BaGd2PdO5 (space group #127), temp. 600 K | r2SCAN | lattice thermal conductivity within one 100 nm grain (a) 1.5 W/(m K) | lattice thermal conductivity within one 100 nm grain (b) 1.5 W/(m K) | lattice thermal conductivity within one 100 nm grain (c) 1.9 W/(m K)
NiSi (space group #59), temp. 600 K | r2SCAN (remark: metallic, and in good metals electrons carry most of the heat; by r2SCAN, their part is 76 W/(m K) at 300 K; the lattice part leaves out scattering by electrons, so may be too high) | lattice thermal conductivity within one 100 nm grain (a) 4.5 W/(m K) | lattice thermal conductivity within one 100 nm grain (b) 5.2 W/(m K) | lattice thermal conductivity within one 100 nm grain (c) 6.4 W/(m K)
InPO4 (space group #141), temp. 300 K | r2SCAN | lattice thermal conductivity within one 100 nm grain (a) 5.4 W/(m K) | lattice thermal conductivity within one 100 nm grain (b) 5.4 W/(m K) | lattice thermal conductivity within one 100 nm grain (c) 7.0 W/(m K)
CsLuCdTe3 (space group #63), temp. 300 K | r2SCAN+rVV10 | lattice thermal conductivity within one 100 nm grain (a) 1.3 W/(m K) | lattice thermal conductivity within one 100 nm grain (b) 0.38 W/(m K) | lattice thermal conductivity within one 100 nm grain (c) 0.97 W/(m K)
MgNi2AsO6 (space group #1), temp. 300 K | r2SCAN+U | lattice thermal conductivity within one 100 nm grain (a) 9.2 W/(m K) | lattice thermal conductivity within one 100 nm grain (b) 9.3 W/(m K) | lattice thermal conductivity within one 100 nm grain (c) 8.4 W/(m K)
ordered Hg0.5Cd0.5Te (space group #31), temp. 300 K | r2SCAN+rVV10 | lattice thermal conductivity within one 100 nm grain (a) 0.63 W/(m K) | lattice thermal conductivity within one 100 nm grain (b) 0.48 W/(m K) | lattice thermal conductivity within one 100 nm grain (c) 0.51 W/(m K)
LiGa(SeO3)2 (space group #122), temp. 300 K | r2SCAN | lattice thermal conductivity within one 100 nm grain (a) 2.1 W/(m K) | lattice thermal conductivity within one 100 nm grain (b) 2.1 W/(m K) | lattice thermal conductivity within one 100 nm grain (c) 3.0 W/(m K)
WMoTe3Se (space group #187), temp. 600 K | r2SCAN+rVV10 | lattice thermal conductivity within one 100 nm grain (a) 9.1 W/(m K) | lattice thermal conductivity within one 100 nm grain (b) 9.1 W/(m K) | lattice thermal conductivity within one 100 nm grain (c) 0.29 W/(m K)
La2ZrS5 (space group Pnma), at 300 K | r2SCAN | lattice thermal conductivity within one 100 nm grain (a) 1.2 W/(m K) | lattice thermal conductivity within one 100 nm grain (b) 2.1 W/(m K) | lattice thermal conductivity within one 100 nm grain (c) 1.6 W/(m K)
MnInAlS4 (space group I-4), at 300 K | r2SCAN | lattice thermal conductivity within one 100 nm grain (a) 3.4 W/(m K) | lattice thermal conductivity within one 100 nm grain (b) 3.4 W/(m K) | lattice thermal conductivity within one 100 nm grain (c) 3.8 W/(m K)
BaAl2TeO6 (space group C2/c), at 600 K | r2SCAN | lattice thermal conductivity within one 100 nm grain (a) 1.8 W/(m K) | lattice thermal conductivity within one 100 nm grain (b) 1.4 W/(m K) | lattice thermal conductivity within one 100 nm grain (c) 2.2 W/(m K)
Ca2Ag3RuO6 (space group C2/m), at 300 K | r2SCAN | lattice thermal conductivity within one 100 nm grain (a) 4.2 W/(m K) | lattice thermal conductivity within one 100 nm grain (b) 4.0 W/(m K) | lattice thermal conductivity within one 100 nm grain (c) 6.0 W/(m K)
Ruddlesden–Popper Ba3Sn2O7, temp. 600 K | r2SCAN | lattice thermal conductivity within one 100 nm grain (a) 2.6 W/(m K) | lattice thermal conductivity within one 100 nm grain (b) 2.6 W/(m K) | lattice thermal conductivity within one 100 nm grain (c) 1.3 W/(m K)
YbBi2O4Br (space group #123), temp. 300 K | r2SCAN | lattice thermal conductivity within one 100 nm grain (a) 7.1 W/(m K) | lattice thermal conductivity within one 100 nm grain (b) 7.1 W/(m K) | lattice thermal conductivity within one 100 nm grain (c) 0.89 W/(m K)
MnThTe3 (space group #63), temp. 300 K | r2SCAN+rVV10 | lattice thermal conductivity within one 100 nm grain (a) 1.0 W/(m K) | lattice thermal conductivity within one 100 nm grain (b) 0.57 W/(m K) | lattice thermal conductivity within one 100 nm grain (c) 1.2 W/(m K)
La2Zn2SbAsO2 (space group #99), temp. 300 K | r2SCAN | lattice thermal conductivity within one 100 nm grain (a) 4.0 W/(m K) | lattice thermal conductivity within one 100 nm grain (b) 4.0 W/(m K) | lattice thermal conductivity within one 100 nm grain (c) 1.2 W/(m K)
Li6WN4 (space group P42/nmc), at 300 K | r2SCAN | lattice thermal conductivity within one 100 nm grain (a) 5.3 W/(m K) | lattice thermal conductivity within one 100 nm grain (b) 5.3 W/(m K) | lattice thermal conductivity within one 100 nm grain (c) 6.0 W/(m K)
CrSeS (space group P63mc), at 300 K | r2SCAN+rVV10 | lattice thermal conductivity within one 100 nm grain (a) 21 W/(m K) | lattice thermal conductivity within one 100 nm grain (b) 21 W/(m K) | lattice thermal conductivity within one 100 nm grain (c) 0.98 W/(m K)
AgScW2O8 (space group C2/c), at 300 K | r2SCAN | lattice thermal conductivity within one 100 nm grain (a) 2.6 W/(m K) | lattice thermal conductivity within one 100 nm grain (b) 1.8 W/(m K) | lattice thermal conductivity within one 100 nm grain (c) 4.0 W/(m K)
ZnIn2Te2Se2 (space group #1), temp. 600 K | r2SCAN+rVV10 | lattice thermal conductivity within one 100 nm grain (a) 1.3 W/(m K) | lattice thermal conductivity within one 100 nm grain (b) 1.4 W/(m K) | lattice thermal conductivity within one 100 nm grain (c) 1.5 W/(m K)
Ca2Pb (space group #62), temp. 600 K | r2SCAN | lattice thermal conductivity within one 100 nm grain (a) 0.51 W/(m K) | lattice thermal conductivity within one 100 nm grain (b) 0.66 W/(m K) | lattice thermal conductivity within one 100 nm grain (c) 0.53 W/(m K)
LaPO4 (space group #14), temp. 600 K | r2SCAN | lattice thermal conductivity within one 100 nm grain (a) 2.1 W/(m K) | lattice thermal conductivity within one 100 nm grain (b) 1.6 W/(m K) | lattice thermal conductivity within one 100 nm grain (c) 1.9 W/(m K)
CoGe(BO3)2 (space group #148), temp. 300 K | r2SCAN+U | lattice thermal conductivity within one 100 nm grain (a) 13 W/(m K) | lattice thermal conductivity within one 100 nm grain (b) 13 W/(m K) | lattice thermal conductivity within one 100 nm grain (c) 8.3 W/(m K)
HgInAsSe (space group #160), temp. 300 K | r2SCAN+rVV10 | lattice thermal conductivity within one 100 nm grain (a) 1.4 W/(m K) | lattice thermal conductivity within one 100 nm grain (b) 1.4 W/(m K) | lattice thermal conductivity within one 100 nm grain (c) 0.74 W/(m K)